formula & symmetry & system & functional & defect formation enthalpy ΔH_f [eV] \\
\hline
Mo6 O24 Zn7 & P-1 & neutral Zn-site vacancy, Zn-rich chemical potentials & r²SCANh & -0.45 \\
AgCuZnSiTe4 & I-4 & neutral Cu vacancy, Cu-rich & r²SCAN+rVV10 & 0.09 \\